interstitial oxygen near the interface between amorphous HfO₂ and the underlying amorphous InGa₃Zn₂O₈, a-InGa₃Zn₂O₈, 0.2 Å from interface 1, neighbours 1 Hf + 1 O + 1 Zn at q = 0, 1 Hf + 1 In + 1 Zn at q = -2; HISS (remark: one site in one model; a metastable level in HSE06; includes a wider rearrangement of the stack; the defect moves or rebonds away from this site; not converged with the cell's size; its depth differs with its charge; the same calculation in HSE06 missed its lab check); (-1/-2) charge transition level above the VBM of amorphous InGa₃Zn₂O₈: 2.43 eV